With r2SCAN+rVV10, we obtain for a 2-atom Sn cluster on Ir(111) (lowest form found, unreacted with the surface) (remark: this method missed its lab check) an energy gain per atom on clustering of isolated adatoms (positive if clustering is favorable) of 0.04 eV, a dissociation energy for loss of one atom as an isolated adatom of 0.09 eV and a mean adsorption energy per atom relative to free atoms (positive = exothermic) of 5.00 eV.
With DFT-PBEsol, we obtain for Mg_2 supported on the 0.5 ML (2×1) phase of O chemisorbed in the threefold hollows of W(110) (energetically lowest form found, including reactive binding to the surface) (remark: the same calculation in r2SCAN+rVV10 missed its lab check; it reacts with the surface, and a lower structure may well be missing) an energy gain per atom on clustering of isolated adatoms (positive if clustering is favorable) of 0.13 eV, an excess energy per atom relative to the bulk metal of -0.25 eV and a mean adsorption energy per atom relative to free atoms (positive = exothermic) of 1.97 eV.